We ran r2SCAN on Sc4Pd2Cu3 intermetallic [C2/m, No. 12] and found that its resistivity × MFP, worst axis is 16.2 ×10⁻¹⁶ Ω m². We ran r2SCAN+U shifted to the HSE06 gap on LiLa4NiO8 [Cmmm] and found that its long-wavelength limit of the optical refractive index n∞ is 2.13, its high-frequency dielectric constant is 4.53, its index of refraction at 589 nm is 2.18, its Δn (long-wavelength limit) is 0.019, its birefringence value (Δn) at λ = 589 nm is 0.014 and its Abbe number is 28.